Calculated properties

formula, symmetry, method, result
EuGa2I6 (europium gallium iodide), "R3, No. 146", r2SCAN+rVV10 shifted to the HSE06 gap, refractive index at long wavelengths 1.98; electronic permittivity 3.94; refractive index at 589 nm 2.05; birefringence at long wavelengths 0.064; birefringence at 589 nm 0.070; Abbe number 19
HfTi2Pt4Sb4 (hafnium titanium platinum antimonide), "I-42m, No. 121", r2SCAN shifted to the HSE06 gap, refractive index at long wavelengths 3.89; electronic permittivity 15.1; refractive index at 589 nm 5.39; birefringence at long wavelengths 0.065; birefringence at 589 nm 0.160; onset of direct absorption at 1 per μm 1.99 eV